At the r²SCAN+rVV10 level, the etch step (*O)2SiF2 + CF2(g) → (*O)SiF2-CF2-*O (CF2 inserting into the Si-O back bond) on F-terminated α-quartz SiO2(0001) (9.7 F/nm²) (1.44 nm² cell) (remark: charges from the smooth valence density) shows a total Bader charge of the atoms that came from the gas (at the transition state) of -0.18 e and a total Bader charge of the atoms that came from the gas (with the products adsorbed) of -0.10 e.